Calculated properties

rev-vdW-DF2 predicts that the reaction WF6* + AlH3* → WF5* + AlH3F* on W(110) (remark: this method missed its lab check; an adsorbed state has a lower form, perhaps behind a barrier; the path may rise further; only an estimate, as no saddle converged) has an activation barrier from the separately adsorbed reactants of 0.22 eV.
HISS predicts that N on O's site next to interstitial H in InGaZnO4 (P2/m) (with its cations ordered, on the O site with 2 Ga + 2 Zn neighbours at a mean 2.03 Å, net spin 1 μB at charge +1 and 0 μB at charge 0, in a metastable form at charge 0) (remark: one charge is never the lowest (negative U); the pair isn't bound at some charges; such values missed their lab check) has an emission width at 0 K (hole capture at charge 0) of 0.42 eV.
rev-vdW-DF2 predicts that an ordered monolayer of the phosphonic acid C11H26NO3P (R-PO(OH)2 → RPO3H* + H*, R = 11-aminoundecyl, H* on a surface anion) on pristine (101̄0) surface of wurtzite ZnO (areal density 3.98 nm⁻², 2-molecule supercell) (remark: not checked against measurements; a proton has passed between the heads, so the equation gives their average form) has a reaction energy per molecule (from the uncoated surface and the gas, negative if favourable) of -3.81 eV and a reaction energy per area (from the uncoated surface and the gas, negative if favourable) of -15.2 eV/nm².
HSE06-D3(BJ) on r2SCAN+rVV10 geometries predicts that a bilayer of GaSe-type Ga2SSe (S-Ga-Ga-Se from the bottom) on GaS in AbbA CaaC stacking (stacking listed bottom to top, anions in uppercase, layers strained to a common in-plane lattice constant) (remark: not checked against measurements; sensitive to the layer spacing, which this method didn't relax) has an energy relative to AbbA BccB stacking of 0.25 meV per unit cell.
r2SCAN meta-GGA predicts that cleavage fracture on a (100) plane decorated with Mo_Cu substitutional defects in Cu (Fm3̄m, cubic) (1 Mo per 4 primitive in-plane unit cells (planar density 3.92 × 10¹⁴ cm⁻²), electrically neutral cell, cleaved between layers initially 1.79 Å apart, Mo on the relaxed fracture surface) has a work function (of the face with Mo) of 4.50 eV.
r2SCAN+rVV10//rev-vdW-DF2 gives Al(acac)(CH3) adsorbed on Al-terminated NiAl(100) (acac: acetylacetonate) (remark: the same calculation in rev-vdW-DF2 missed its lab check) a formation energy (against Al(s), CH4(g), H2O(g) and H2(g)) of 1.52 eV.
r2SCAN-D4//ωB97X-D3(BJ) predicts that the entrance-channel complex of the gas-phase RhH(CO)₄ + F → Rh(CO)₄ + HF abstraction (multiplicity = 2) (remark: not checked against measurements) has an enthalpy at 298 K relative to the separated reactants of -155.7 kJ/mol.
r2SCAN meta-GGA gives the Si dangling bond with one back bond each to Ge, O and Si near the SiO₂/Si₀.₅Ge₀.₅(001) interface (Si₀.₅Ge₀.₅ strained to Si) (0.7 Å into the Si0.5Ge0.5 from interface 2, total charge -1, reaction: Si-H → H in one of that atom's back bonds) (remark: one path at one site in one model; a carrier stays in the bands, so the reacting atoms have another charge; the same calculation in HSE06 missed its lab check) a forward barrier of 1.83 eV, a reverse barrier of 0.07 eV and a reaction energy (final less initial state) of 1.76 eV.